formula, space group, theory, result
C10H18O6, P21/c, r²SCAN+rVV10, volume 7.0 Å³ per atom
LiPdRhF6, P-31c, HSE06, calculated band gap 3.39 eV
NbPd2Au6, C2/m, r2SCAN, states at Fermi level with spin-orbit coupling 0.61 per eV per atom
Ba2NiRhO6, Fm-3m, r²SCAN+U, mean Bader basin volume (Ba) 20.6 Å³; mean Bader basin volume (Ni) 8.5 Å³; mean Bader basin volume (Rh) 9.5 Å³; mean Bader basin volume (O) 11.7 Å³
Sc4TiO4Se4, C2/m, r2SCAN, electron mass (along b) 0.11 m_e; electron mass (at 11° from the normal to the bc plane) 0.66 m_e; electron mass (at 11° from c) 5.8 m_e
C14H10O4, P2/c, HSE06, calculated band gap 3.25 eV
LuMo6Se8, R-3, r2SCAN, quadrupole coupling size (Mo) 1.77 MHz; highest NQR line (Mo) 0.481 MHz
HfMn2, P63/mmc, r2SCAN, field gradient Vzz (Hf) -4.55 ×10²¹ V/m²; field gradient's asymmetry (Hf) 0.15; quadrupole coupling size (Hf) 370 MHz; highest NQR line (Hf) 79.2 MHz
C14H12N2O4S, P21, r²SCAN+rVV10, energy above hull 372 meV/atom; cohesive energy 4.94 eV/atom; density 1.55 g/cm³
Dy2TiO5, Pnma, r2SCAN, mean Bader basin volume (Dy) 13.4 Å³; mean Bader basin volume (Ti) 7.6 Å³; mean Bader basin volume (O) 14.5 Å³
Ag3RuF7, Cm, r2SCAN, calculated least direct gap 0.96 eV
TaRuPd2, P4/mmm, r2SCAN, formation energy -0.35 eV per atom